We ran r2SCAN meta-GGA on Ti3SnO8 (space group C222) and found that its mean distance from Sn to its 6 nearest neighbours is 2.042 Å. We ran r2SCAN meta-GGA on Sn3PbSe2Te2 (space group Fmm2) and found that its mean distance from Sn to its 6 nearest neighbours is 3.163 Å.